Computed values

At the r2SCAN molecular dynamics level, one impact of a neutral 25 eV O atom on bare TiN(100) slab (at normal incidence, aim 0.1 Å from the highest Ti, passing 0.10 Å from Ti at depth 0.2 Å and 0.10 Å from N at depth 2.2 Å, slab at T = 0 K, depths relative to the highest host atom (positive below, negative above)) (remark: the pseudopotentials make the closest collision's repulsion too high; one trajectory, not a mean) shows a projectile kinetic energy at 23.7 fs of 11.07 eV.
At the r2SCAN molecular dynamics level, one impact of a neutral 50 eV Ar atom on OH/NH-terminated β-Si₃N₄(0001) (6.0 and 6.0 nm⁻², respectively) (incident normal to the surface, aimed at a point 0.1 Å from the highest Si atom, on a line 0.96 Å from O 1.2 Å above the top and 1.84 Å from H 1.1 Å above the top, slab at 0 K, depths below the host's highest atom, with negative values above it) (remark: one trajectory, not a mean) shows a projectile kinetic energy at 39.1 fs of 3.04 eV, a projectile kinetic energy at 73.5 fs of 2.96 eV, a projectile kinetic energy at 89.3 fs of 3.35 eV, a projectile kinetic energy at 104.4 fs of 3.51 eV and a projectile kinetic energy at 134.1 fs of 3.60 eV.